Calculated properties

crystal & space group & system & measured & theory & remark & result \\
\hline
TeMoO₆ & P4/mmm, tetragonal & - & - & DFT-PBEsol & - & lattice constant a 3.797 Å; c lattice constant 7.587 Å; mass per unit volume 4.852 g/cm3; average nearest-neighbor distance ⟨d_NN⟩ 1.891 Å; min. Mo–1NN distance 1.879 Å; maximum first-shell bond length around molybdenum 1.898 Å \\
LaAgO₂ & P6₃/mmc, hexagonal & 20 GPa & - & GW (G0W0@PBE) & - & calculated band gap E_g 4.25 eV \\
Sb2Te3 & Pnma & +3% biaxial strain in the (100) plane, other dimensions held & unstrained Sb2Te3 (trigonal, R-3m): hole mass 0.34 m_e (density-of-states) & PBE+D3(BJ) & doubtful & hole effective mass m_h* harmonically averaged over directions 0.411 mₑ \\
ordered Ti₂In₀.₅Al₀.₅N & P6̄m2, hexagonal & - & - & PET-OMAD-S (machine-learned potential) & - & volume per atom 13.4 Å³ per atom \\
rutile SnO₂ & - & +3.6% (001) biaxial strain, out-of-plane dimension fixed & - & DFT-PBEsol & - & energy relative to the unstrained structure 32.22 meV per atom; ⟨σ_∥⟩ (tension positive) 11.02 GPa \\
WMoO2S2 & P-6m2 & at 6 GPa & - & PBE+D3(BJ) & - & DOS near E_F (about ±0.2 eV) 0.111 states/eV per atom \\
Ti₅Al₂C₃ & R3̄m, rhombohedral & (0001) biaxial strain, ε = +1.5% & - & DFT-r2SCAN & - & DOS near E_F (about ±0.2 eV) 0.292 states/eV per atom; energy relative to the unstrained structure 6.925 meV per atom; ⟨σ_∥⟩ (tension positive) 5.643 GPa \\
Zr₂N & P4₂/mnm, tetragonal & - & - & PET-MAD-S 1.6 (machine-learned potential) & - & enthalpy of formation -1.42 eV/atom \\